Relaxed structures from a DFT study of these cases:
- C on O's site with added H near the interface of amorphous Al2O3 on amorphous In3GaZn2O8
- C on O's site near the interface of amorphous Al2O3 on amorphous In3GaZn2O8

They can include metastable forms and reference structures, such as a clean host or a free molecule. Learned potentials proposed many of the starting structures, and made any amorphous part.

A periodic cell (Al52CGa10HIn30O157Zn20, charge +4, net moment 1 μB), relaxed in r2SCAN:
271
Lattice="11 0 0 0 11 0 0 0 26.1985" pbc="T T T"
In 8.146 3.453 0.244
O 0.392 10.23 0.202
O 7.529 9.462 0.316
In 2.523 3.668 0.527
Zn 3.527 0.311 0.646
Zn 6.852 0.242 0.69
O 5.569 7.192 0.752
Ga 5.723 5.268 1.04
In 3.438 7.401 1.046
O 5.914 3.1 1.064
O 9.549 4.763 1.146
In 9.411 9.259 1.149
In 10.972 6.311 1.189
O 1.324 7.914 1.202
Zn 10.639 2.949 1.346
O 3.835 5.183 1.44
O 3.403 9.633 1.564
O 8.972 2.12 1.669
O 3.394 1.889 1.911
Zn 1.438 9.781 1.924
O 9.369 7.377 2.295
O 5.991 0.072 2.441
O 1.194 3.38 2.364
Zn 8.591 5.345 2.719
O 6.672 5.502 2.709
In 5.389 2.117 2.787
O 9.142 10.365 2.892
Ga 1.998 1.838 3.114
In 4.75 9.377 3.127
O 1.142 0.211 3.216
O 3.832 7.345 3.202
Zn 4.06 5.166 3.42
O 0.528 6.27 3.475
Zn 9.046 2.381 3.563
Ga 10.207 7.544 3.943
O 7.201 1.883 3.987
O 9.552 4.259 4.145
O 6.452 8.795 4.125
O 0.402 8.957 4.067
O 4.769 3.535 4.226
Zn 2.201 7.059 4.206
Ga 10.453 10.616 4.206
In 7.416 10.661 4.173
In 0.677 4.344 4.39
In 6.685 6.757 4.468
O 3.837 10.654 4.52
O 1.856 2.55 4.809
O 2.607 5.22 4.835
Zn 2.092 9.998 4.789
O 10.128 1.344 4.872
O 8.837 7.071 5.11
O 9.093 10.002 5.649
In 6.454 2.828 5.671
O 6.992 4.901 5.654
O 2.78 8.138 5.929
Zn 4.592 0.439 6.063
In 3.299 3.713 6.067
O 6.747 0.413 6.189
Zn 1.096 1.481 6.221
In 9.031 4.86 6.17
O 5.438 6.894 6.159
O 1.166 10.517 6.348
O 0.826 7.253 6.483
O 4.693 2.272 6.64
In 9.009 0.904 6.683
O 0.035 4.458 6.825
C 1.839 7.917 6.759
O 8.26 2.898 6.896
In 8.726 8.363 6.967
Zn 5.898 5.36 7.247
In 4.878 8.403 7.303
O 2.161 2.586 7.506
O 9.167 6.416 7.686
O 4.438 10.384 7.724
O 10.823 1.203 7.764
H 1.972 8.326 7.768
O 4.209 4.706 8.025
Zn 0.101 6.056 7.988
O 6.939 8.755 8.144
Ga 0.495 10.441 8.051
In 6.454 10.962 8.336
O 10.114 9.216 8.428
O 8.406 0.605 8.745
In 0.347 3.097 8.71
In 3.835 2.672 8.822
O 6.821 4.863 8.935
O 5.912 1.899 9.009
In 7.785 2.873 8.983
O 4.01 8.055 9.188
Zn 8.507 5.723 9.386
O 1.553 10.099 9.519
O 9.504 4.013 9.625
O 0.555 6.98 9.674
O 1.892 3.89 9.82
Zn 2.4 7.292 9.807
In 3.73 10.125 9.858
In 4.959 5.223 10.046
Ga 10.279 8.294 10.05
O 3.328 1.173 10.229
O 5.892 10.335 10.345
O 8.669 7.372 10.434
In 6.789 8.448 10.386
O 10.82 1.783 10.479
Zn 1.405 0.736 10.642
In 9.282 0.396 10.704
O 4.628 3.348 10.823
Zn 6.02 1.898 11.008
O 7.939 1.973 11.054
O 6.061 6.6 11.144
O 3.26 6.189 11.154
O 10.069 9.569 11.458
In 1.789 4.766 11.639
In 9.481 3.228 11.789
O 3.631 9.461 11.927
Ga 3.495 2.188 11.971
Zn 8.014 6.41 12.176
O 2.083 0.984 12.448
In 4.514 7.467 12.37
O 10.971 4.459 12.522
O 7.979 4.57 12.488
O 6.261 8.713 12.58
O 5.085 1.362 12.699
Zn 5.353 10.42 12.728
O 2.89 3.625 12.955
O 9.959 1.398 13.111
Ga 9.983 8.94 13.279
O 8.646 7.68 13.432
Ga 0.748 1.315 13.649
O 0.623 8.174 13.634
In 2.372 9.478 13.61
O 3.364 7.583 13.996
O 5.654 3.958 14.094
Al 7.522 4.264 14.191
Ga 5.856 2.127 14.255
Al 0.052 4.286 14.287
O 7.667 2.458 14.417
Zn 3.78 4.43 14.424
In 7.132 8.664 14.558
O 6.235 10.591 14.565
O 1.07 10.792 14.601
O 0.77 2.762 14.744
O 1.258 5.446 14.745
O 9.354 9.934 14.75
O 9.415 4.59 14.864
Al 0.774 7.107 15.061
In 9.081 1.111 15.177
O 7.231 5.731 15.273
O 3.095 9.507 15.635
O 3.976 5.833 15.825
O 10.149 7.273 15.814
O 5.141 1.649 15.91
Al 8.918 5.967 15.905
Al 3.636 7.736 15.852
O 5.599 7.747 15.851
Al 6.031 0.124 16.239
O 2.893 3.569 16.23
Al 5.709 5.9 16.319
Al 9.711 8.983 16.288
Al 1.764 10.502 16.273
O 1.919 7.168 16.368
Al 1.114 2.634 16.548
Al 2.194 5.288 16.489
O 8.015 8.547 16.583
O 7.719 0.44 16.724
O 10.256 2.044 16.706
O 1.983 1.139 16.83
O 0.217 9.715 16.936
Al 4.412 2.945 16.953
O 0.457 4.289 17.064
O 5.65 4.229 17.158
O 5.435 9.903 17.345
Al 6.464 8.321 17.449
Al 9.675 3.567 17.461
O 8.795 5.147 17.457
O 7.928 2.894 17.845
O 3.904 7.808 17.834
O 6.566 6.456 17.903
Al 7.176 4.485 18.077
O 2.523 10.255 18.177
Al 7.831 1.227 18.313
O 2.425 5.346 18.287
Al 4.051 9.46 18.336
O 4.101 2.062 18.422
Al 2.443 1.139 18.674
O 1.315 2.585 18.727
Al 0.762 9.619 18.666
Al 2.649 6.995 18.799
Al 1.04 4.415 19.005
O 6.386 0.627 19.169
O 1.268 8.012 19.163
O 6.754 8.602 19.209
O 9.246 0.886 19.34
O 10.066 3.505 19.253
O 10.091 9.11 19.281
O 0.733 0.234 19.528
Al 10.794 1.874 19.528
O 10.959 5.756 19.501
Al 7.151 6.868 19.637
O 7.418 4.79 19.843
Al 4.974 1.586 19.912
Al 10.603 7.46 19.916
Al 9.348 5.073 20.022
O 8.85 6.849 20.034
O 4.471 9.43 20.128
Al 6.318 10.043 20.276
Al 9.406 10.371 20.253
O 3.269 0.912 20.372
O 3.386 6.821 20.418
O 1.82 4.317 20.799
O 5.877 6.462 20.832
O 5.806 2.907 20.89
O 7.906 10.222 21.075
Al 4.743 7.814 21.209
O 0.386 1.94 21.256
Al 6.044 4.719 21.253
Al 0.901 0.228 21.405
O 5.485 0.422 21.404
Al 2.891 5.542 21.508
Al 3.719 10.529 21.463
O 0.061 7.479 21.646
O 2.015 9.858 21.55
O 10.354 10.465 21.723
O 9.676 4.749 21.76
Al 1.347 3.144 22.027
O 6.081 8.805 21.959
Al 6.349 1.79 22.192
O 4.308 4.658 22.15
Al 1.651 8.178 22.356
Al 0.104 5.81 22.53
O 3.582 8.252 22.557
Al 7.528 9.472 22.614
O 8.051 2.155 22.674
O 1.881 6.342 22.706
O 7.073 4.807 22.805
O 2.741 2.447 22.93
Al 8.626 3.887 22.889
O 0.657 4.114 23.274
O 3.872 10.897 23.306
Al 4.082 3.48 23.45
Al 10.444 10.042 23.407
O 0.94 0.465 23.461
O 8.985 8.887 23.45
O 5.507 2.412 23.64
O 6.988 10.903 23.635
Al 2.583 0.936 23.85
O 0.716 8.85 23.862
O 10.226 6.029 24.078
Al 8.257 1.133 24.15
Al 6.545 5.755 24.227
O 4.963 6.369 24.213
Al 4.072 7.825 24.176
Al 5.318 10.666 24.289
Al 9.299 7.439 24.454
O 9.741 0.301 24.567
O 9.193 3.659 24.555
Al 10.907 4.233 24.847
O 7.579 7.109 24.837
O 5.313 9.002 24.84
O 3.973 3.418 25.246
Al 0.418 0.806 25.305
O 2.743 7.997 25.325
O 7.354 1.724 25.549
Al 5.555 2.48 25.526
O 2.264 0.936 25.558
O 6.612 4.701 25.649
Al 1.016 8.567 25.609
O 0.272 2.552 25.744
O 5.115 0.679 25.754
Al 6.524 8.173 25.847
O 10.235 7.906 25.903
O 1.025 5.029 26.079

A periodic cell (Al52CGa10HIn30O157Zn20, charge +4, net moment 1 μB), relaxed in r2SCAN:
271
Lattice="11 0 0 0 11 0 0 0 26.1985" pbc="T T T"
In 8.13 3.475 0.242
O 0.372 10.231 0.199
O 7.492 9.467 0.304
In 2.48 3.637 0.555
Zn 6.829 0.24 0.73
Zn 3.506 0.317 0.679
O 5.524 7.17 0.738
Ga 5.67 5.247 1.049
O 5.857 3.116 1.077
In 3.402 7.399 1.083
In 9.377 9.25 1.123
O 9.509 4.792 1.159
O 1.294 7.923 1.223
In 10.964 6.311 1.266
Zn 10.618 2.981 1.396
O 3.781 5.181 1.447
O 8.95 2.122 1.62
O 3.363 9.63 1.572
O 3.289 1.906 1.938
Zn 1.407 9.791 1.926
O 9.326 7.389 2.306
O 5.899 0.054 2.454
O 1.13 3.411 2.477
Zn 8.508 5.438 2.698
O 6.583 5.516 2.735
In 5.301 2.105 2.775
O 9.001 10.367 2.822
O 1.027 0.242 3.15
Ga 1.913 1.849 3.201
In 4.622 9.404 3.205
O 3.754 7.343 3.252
Zn 3.984 5.181 3.419
Zn 8.918 2.485 3.494
O 0.472 6.304 3.538
O 7.116 1.92 3.924
Ga 10.135 7.57 3.975
O 9.435 4.325 4.12
O 0.278 9.026 4.083
Ga 10.335 10.685 4.072
O 4.683 3.516 4.222
O 6.297 8.8 4.237
In 7.327 10.664 4.177
Zn 2.153 7.06 4.348
In 0.564 4.36 4.484
In 6.534 6.753 4.518
O 3.627 10.769 4.465
O 10.024 1.405 4.695
O 2.55 5.195 4.846
Zn 1.896 10.107 4.842
O 1.742 2.482 4.943
O 8.727 7.117 5.114
In 6.421 2.814 5.644
O 8.99 10.076 5.615
O 6.879 4.926 5.709
In 3.245 3.631 5.95
Zn 4.478 0.428 6.014
O 6.479 0.403 6.028
O 2.608 8.273 5.995
In 8.944 4.91 6.148
O 5.178 6.782 6.186
O 0.72 7.266 6.397
O 0.969 10.703 6.405
In 9.241 1.007 6.585
Zn 1.189 1.567 6.632
O 4.649 2.315 6.668
O 10.982 4.553 6.705
O 8.213 2.906 6.812
C 1.555 8.136 6.759
In 8.678 8.423 6.955
In 4.653 8.341 7.301
Zn 5.9 5.464 7.361
O 2.238 2.814 7.719
O 9.09 6.451 7.684
O 4.313 10.357 7.695
O 10.715 1.596 7.917
Zn 0.051 6.109 7.937
Ga 0.905 9.648 7.93
O 6.843 8.668 8.096
In 6.41 10.834 8.117
O 8.338 0.499 8.395
O 4.125 4.743 8.419
O 10.087 9.331 8.482
H 3.16 4.84 8.636
In 4.05 2.49 8.787
O 6.009 1.765 8.908
In 7.812 2.816 8.902
In 0.365 3.327 8.894
O 6.763 4.813 8.947
O 3.882 7.958 9.199
Zn 8.485 5.7 9.381
O 0.522 7.133 9.54
O 9.418 3.998 9.633
O 1.585 10.082 9.562
O 1.694 4.716 9.744
Zn 2.393 6.851 9.753
In 3.713 10.004 9.885
In 9.661 0.336 9.951
Ga 10.247 8.3 10.077
O 3.372 1.108 10.223
O 5.889 10.336 10.229
In 5.141 5.061 10.403
O 8.659 7.356 10.426
In 6.826 8.471 10.407
O 10.973 1.841 10.558
Zn 1.479 0.698 10.66
O 8.098 1.665 10.814
O 4.783 3.121 10.782
Zn 6.17 1.36 10.892
O 6.163 6.61 11.247
O 3.395 6.127 11.301
O 10.039 9.663 11.35
In 9.372 2.952 11.836
In 1.76 4.893 11.886
Ga 3.622 2.118 11.963
O 3.696 9.506 11.988
Zn 8.1 6.351 12.179
O 10.918 4.146 12.395
In 4.548 7.516 12.396
O 2.175 0.943 12.488
O 7.969 4.496 12.458
O 6.301 8.763 12.577
O 5.203 1.304 12.703
O 3.021 3.594 12.884
Zn 5.321 10.384 12.915
Ga 9.984 9.062 13.172
O 10.038 1.435 13.289
O 8.711 7.716 13.348
O 0.64 8.317 13.538
In 2.388 9.557 13.631
Ga 0.842 1.38 13.674
O 3.377 7.631 14.009
O 5.686 3.952 14.114
O 1.198 5.556 14.078
Al 0.028 4.252 14.153
Al 7.556 4.257 14.184
Ga 5.913 2.123 14.251
O 7.715 2.45 14.414
Zn 3.805 4.405 14.428
In 7.21 8.633 14.547
O 6.283 10.541 14.638
O 0.921 2.861 14.737
O 9.378 9.933 14.731
O 1.118 10.869 14.664
O 9.445 4.589 14.834
Al 0.82 7.082 14.83
In 9.144 1.107 15.212
O 7.282 5.756 15.239
O 10.226 7.261 15.69
O 3.083 9.484 15.683
O 4.036 5.829 15.837
Al 3.636 7.716 15.843
O 5.206 1.641 15.916
Al 8.979 5.987 15.862
O 5.643 7.753 15.866
O 1.903 6.991 16.199
Al 9.797 8.952 16.223
Al 6.091 0.12 16.285
O 2.984 3.592 16.251
Al 5.772 5.915 16.307
Al 1.795 10.533 16.313
Al 1.185 2.68 16.527
Al 2.322 5.273 16.64
O 8.106 8.498 16.573
O 10.344 2.11 16.697
O 7.781 0.449 16.756
O 2.033 1.179 16.857
Al 4.505 2.944 16.958
O 0.591 4.371 17
O 0.249 9.717 16.951
O 5.728 4.239 17.146
Al 9.736 3.61 17.446
O 8.856 5.18 17.422
Al 6.546 8.325 17.445
O 5.478 9.888 17.37
O 8 2.923 17.844
O 3.84 7.805 17.82
O 6.615 6.462 17.909
Al 7.241 4.517 18.073
O 2.551 10.284 18.197
Al 7.875 1.261 18.333
Al 4.067 9.453 18.326
O 4.156 2.091 18.431
O 2.495 5.364 18.4
Al 2.488 1.174 18.69
Al 0.783 9.648 18.687
O 1.368 2.631 18.753
Al 2.678 7.021 18.901
Al 1.073 4.438 19.074
O 6.423 0.647 19.165
O 10.141 3.553 19.232
O 1.29 8.036 19.175
O 6.8 8.609 19.211
O 10.123 9.14 19.318
O 9.284 0.927 19.362
O 0.762 0.268 19.542
Al 10.839 1.903 19.531
O 10.986 5.793 19.503
Al 7.181 6.878 19.655
O 7.467 4.806 19.843
Al 5.014 1.598 19.923
Al 10.624 7.49 19.94
Al 9.385 5.099 20.046
O 8.878 6.869 20.067
O 4.495 9.427 20.126
Al 6.341 10.049 20.273
Al 9.425 10.405 20.272
O 3.308 0.932 20.372
O 3.404 6.845 20.496
O 5.894 6.464 20.835
O 5.843 2.916 20.905
O 1.808 4.359 20.863
O 7.921 10.247 21.084
O 0.395 1.968 21.268
Al 6.066 4.723 21.268
Al 4.773 7.828 21.255
Al 0.907 0.253 21.432
O 5.51 0.427 21.4
Al 3.737 10.543 21.465
Al 2.909 5.558 21.578
O 2.028 9.884 21.557
O 0.101 7.482 21.663
O 10.364 10.485 21.744
O 9.715 4.741 21.772
O 6.113 8.811 21.963
Al 1.341 3.16 22.071
Al 6.361 1.791 22.217
O 4.325 4.651 22.167
Al 1.671 8.207 22.388
Al 0.133 5.824 22.567
O 3.597 8.296 22.583
Al 7.542 9.5 22.628
O 8.06 2.167 22.697
O 7.099 4.821 22.813
O 1.906 6.37 22.772
O 2.742 2.45 22.94
Al 8.649 3.895 22.905
O 0.678 4.135 23.328
O 3.888 10.922 23.306
Al 10.45 10.065 23.431
O 0.938 0.487 23.467
Al 4.08 3.479 23.47
O 8.99 8.904 23.468
O 6.982 10.923 23.646
O 5.505 2.418 23.654
Al 2.587 0.938 23.862
O 0.723 8.873 23.877
O 10.211 6.036 24.086
Al 8.251 1.153 24.182
Al 6.54 5.76 24.233
O 4.964 6.384 24.177
Al 4.056 7.83 24.203
Al 5.314 10.677 24.315
Al 9.285 7.446 24.468
O 9.742 0.329 24.585
O 9.21 3.652 24.573
Al 10.907 4.253 24.892
O 7.567 7.112 24.852
O 5.293 9.01 24.852
Al 0.421 0.817 25.336
O 3.946 3.416 25.261
O 2.726 7.986 25.348
Al 5.535 2.488 25.543
O 2.262 0.92 25.564
O 7.326 1.736 25.568
O 6.58 4.695 25.648
Al 1 8.563 25.627
O 5.094 0.688 25.779
O 0.31 2.571 25.8
O 10.224 7.902 25.911
Al 6.493 8.168 25.859
O 1.006 5.046 26.132

A periodic cell (Al52CGa10HIn30O157Zn20, charge +3), relaxed in r2SCAN:
271
Lattice="11 0 0 0 11 0 0 0 26.1985" pbc="T T T"
O 0.336 10.059 0.237
O 7.559 9.398 0.285
In 8.273 3.375 0.365
In 2.579 3.804 0.56
Zn 6.825 0.158 0.674
Zn 3.534 0.398 0.711
O 5.602 7.125 0.655
O 9.2 5.093 0.894
Ga 5.782 5.231 1.044
In 9.435 9.086 1.045
In 0.038 6.037 1.097
In 3.515 7.431 1.094
O 6.007 3.142 1.198
O 1.348 7.698 1.198
O 3.9 5.215 1.408
Zn 0.032 2.614 1.612
O 3.272 9.733 1.688
O 3.283 2.14 1.84
O 9.189 2.212 1.853
Zn 1.364 9.639 1.955
O 0.947 4.262 2.236
O 5.923 0.109 2.382
O 9.645 7.361 2.353
O 0.878 0.894 2.514
Zn 8.529 5.621 2.621
O 8.985 10.351 2.714
In 5.292 2.086 2.839
O 6.612 5.665 2.761
O 3.893 7.314 3.165
Ga 2.368 1.612 3.386
Zn 4.128 5.29 3.395
Ga 10.456 0.161 3.451
In 4.322 9.54 3.472
Zn 8.825 2.678 3.657
O 0.336 9.476 3.711
O 9.431 4.516 4.012
Ga 10.196 7.895 4.038
In 7.321 10.661 3.998
O 3.747 0.584 4.12
O 7.087 1.852 4.137
O 4.763 3.638 4.208
O 6.147 8.977 4.187
In 0.653 4.622 4.312
In 6.592 6.978 4.501
O 0.536 6.801 4.593
Zn 2.457 7.234 4.551
O 10.029 1.389 4.718
O 1.783 2.705 4.74
O 2.678 5.33 4.809
O 8.636 7.703 5.027
O 3.183 8.929 5.219
Zn 1.358 9.567 5.452
In 6.287 3.07 5.629
O 6.986 5.093 5.649
Zn 3.732 0.479 6.104
In 3.25 3.869 6.083
In 8.977 4.803 6.102
O 5.272 6.911 6.143
O 7.783 10.569 6.083
Zn 1.122 1.801 6.337
O 10.986 4.327 6.341
O 4.568 2.24 6.522
O 10.701 9.505 6.512
O 1.912 0.007 6.622
In 9.199 1.008 6.589
O 8.122 2.881 6.734
In 8.896 8.542 7.022
In 4.371 8.435 7.064
Zn 5.973 5.582 7.32
O 2.263 7.728 7.344
Zn 0.272 5.898 7.386
O 9.404 6.439 7.496
O 4.644 10.446 7.495
O 2.104 2.943 7.653
O 10.924 1.184 7.768
O 4.297 4.679 7.957
C 1.906 6.702 7.951
Ga 0.557 10.329 8.008
O 7.138 8.697 8.112
In 6.622 10.802 8.083
O 8.409 0.751 8.53
In 4.008 2.566 8.634
H 2.599 6.309 8.711
O 5.979 1.786 8.852
In 7.791 2.869 8.923
O 6.892 4.908 8.9
O 10.004 9.455 9.02
In 0.431 2.916 9.124
Zn 8.695 5.694 9.21
O 4.5 8.158 9.201
O 9.591 3.939 9.251
O 1.726 9.824 9.429
In 3.976 10.173 9.724
O 3.268 1.096 9.912
In 4.798 5.247 10.009
In 6.561 8.254 10.102
In 9.277 0.162 10.333
O 6.084 10.351 10.263
O 1.859 3.775 10.359
O 8.528 7.223 10.415
Zn 2.158 8.065 10.427
Ga 10.113 8.217 10.414
O 10.899 1.393 10.514
Zn 1.55 0.435 10.672
O 4.624 3.279 10.658
O 0.508 7.085 10.691
Zn 5.931 1.663 10.875
O 7.945 1.803 10.925
O 3.157 6.373 10.96
O 6.006 6.47 11.178
Ga 3.01 2.825 11.563
O 3.271 9.251 11.687
O 9.8 9.592 11.668
In 1.399 5.336 11.806
Zn 7.922 6.359 12.133
In 9.127 2.854 12.213
O 2.165 1.332 12.302
In 4.452 7.409 12.292
O 10.786 4.007 12.397
O 7.888 4.538 12.602
O 6.148 8.642 12.578
O 5.3 1.245 12.661
Zn 5.743 10.445 12.746
O 2.929 4.174 12.809
O 10.049 1.299 13.349
Ga 9.905 8.977 13.397
O 8.632 7.595 13.483
Ga 0.883 1.435 13.595
In 2.454 9.437 13.635
O 0.61 8.375 13.747
O 0.899 5.688 13.965
O 3.426 7.541 14.004
Al 10.958 4.249 14.136
Ga 5.889 2.06 14.19
O 7.742 2.406 14.33
O 5.663 3.888 14.266
Al 7.488 4.245 14.298
Zn 3.813 4.472 14.397
O 1.355 10.945 14.548
In 7.077 8.462 14.582
O 0.922 2.892 14.71
O 6.393 10.441 14.651
O 9.397 9.918 14.898
O 9.416 4.513 14.98
Al 0.728 7.084 14.951
In 9.141 1.047 15.264
O 7.251 5.716 15.357
O 3.07 9.379 15.7
O 5.254 1.56 15.895
O 4.03 5.766 15.906
O 10.185 7.241 15.852
Al 3.627 7.632 15.867
O 5.598 7.677 15.935
Al 8.948 5.965 15.958
O 1.907 6.88 16.207
Al 6.133 0.043 16.277
O 2.997 3.522 16.254
Al 1.823 10.511 16.261
Al 5.742 5.844 16.408
Al 9.745 8.934 16.367
Al 1.21 2.642 16.485
O 8.054 8.428 16.63
O 10.377 2.065 16.685
Al 2.356 5.189 16.693
O 7.8 0.394 16.798
O 2.039 1.138 16.853
Al 4.526 2.854 16.933
O 0.29 9.7 16.927
O 0.626 4.316 17.02
O 5.721 4.164 17.211
Al 9.761 3.572 17.416
O 5.482 9.838 17.383
O 8.864 5.146 17.523
Al 6.517 8.265 17.499
O 8.02 2.869 17.824
O 3.837 7.75 17.855
O 6.587 6.4 17.972
Al 7.242 4.441 18.116
O 2.577 10.251 18.195
Al 4.074 9.403 18.346
Al 7.881 1.219 18.359
O 4.181 2.009 18.419
O 2.529 5.299 18.441
Al 2.514 1.124 18.684
Al 0.819 9.603 18.661
O 1.399 2.567 18.783
Al 2.692 6.959 18.945
Al 1.095 4.367 19.084
O 6.438 0.598 19.184
O 10.169 3.486 19.202
O 1.309 7.993 19.175
O 10.121 9.077 19.247
O 6.794 8.55 19.253
O 9.3 0.868 19.36
O 0.764 0.192 19.538
Al 10.859 1.838 19.52
O 0.018 5.74 19.476
Al 7.186 6.819 19.693
Al 5.026 1.546 19.937
O 7.47 4.736 19.872
Al 10.641 7.433 19.921
Al 9.404 5.041 19.976
O 8.896 6.811 20.04
O 4.501 9.368 20.142
Al 9.441 10.332 20.25
Al 6.348 9.997 20.3
O 3.316 0.885 20.382
O 3.413 6.784 20.539
O 5.85 2.847 20.93
O 1.845 4.29 20.868
O 5.91 6.406 20.878
O 7.941 10.201 21.082
O 0.411 1.88 21.257
Al 6.089 4.65 21.293
Al 4.795 7.775 21.289
Al 0.915 0.167 21.425
O 5.517 0.366 21.402
Al 3.753 10.492 21.472
Al 2.927 5.488 21.621
O 0.117 7.414 21.644
O 2.05 9.816 21.556
O 9.753 4.656 21.678
O 10.382 10.371 21.724
Al 1.386 3.057 22.037
O 6.129 8.789 21.987
Al 6.423 1.697 22.236
O 4.345 4.581 22.208
Al 1.681 8.127 22.386
Al 0.113 5.719 22.534
O 8.114 2.154 22.61
O 3.599 8.238 22.595
Al 7.551 9.519 22.657
O 7.141 4.776 22.811
O 1.88 6.28 22.792
Al 8.707 3.884 22.868
O 2.761 2.367 22.968
O 0.637 3.991 23.264
O 3.917 10.873 23.31
O 0.939 0.401 23.443
Al 10.451 9.98 23.423
Al 4.121 3.374 23.483
O 8.98 8.846 23.482
O 7.029 0.005 23.62
O 5.571 2.357 23.671
Al 2.582 0.837 23.864
O 10.027 5.854 23.942
O 0.74 8.79 23.876
Al 8.405 1.319 24.197
Al 6.547 5.683 24.233
O 5.014 6.407 24.151
Al 4.128 7.865 24.211
Al 5.365 10.752 24.32
Al 9.277 7.327 24.415
O 9.242 3.318 24.513
O 9.768 0.254 24.588
Al 10.946 3.919 24.849
O 7.578 7.028 24.843
O 5.37 9.057 24.836
O 4.002 3.384 25.268
Al 0.433 0.66 25.364
O 2.811 8.028 25.371
O 2.248 0.718 25.554
O 7.423 1.705 25.647
Al 5.662 2.591 25.582
O 6.559 4.507 25.572
Al 1.038 8.423 25.618
O 5.131 0.742 25.799
O 1.054 4.928 25.831
O 10.282 7.726 25.833
Al 6.547 8.136 25.799
O 0.275 2.387 25.867
